crystal, case, method, remark, lower limit of the common logarithm of the Ru(0001)-to-SiOCH uptake-rate ratio at 250 °C, lower limit of the common logarithm of the Ru(0001)-to-SiOCH uptake-rate ratio at 350 °C, upper limit of log10 of the uptake rate on Ru(0001) over that on SiOCH at 250 °C, upper limit of log10 of the uptake rate on Ru(0001) over that on SiOCH at 350 °C
"bare Ru(0001) versus methylated amorphous SiO2 (a model of SiOCH), with 2.8 Si-CH3 and 1.4 OH per nm²", "initial uptake of tricarbonyl(trimethylenemethane)ruthenium after the inhibitor trimethoxy(propyl)silane (100 Pa; a layer with a one-molecule gap in each cell wherever it stays), at 10 Pa precursor", transition-state theory on rev-vdW-DF2//r²SCAN+rVV10 (no better than guessing on published processes), "this method missed its lab check on sticking probabilities; first steps on ideal surfaces, not a film's selectivity; one patch of a glass that a learned potential made; the limits are for a further step that takes 1 s or no time; the slab may have a lower form; this approach missed its lab check on selectivity; uptake on Ru(0001) may be too high; uptake on SiOCH may be too low", 9.9, 9.0, 12.3, 13.1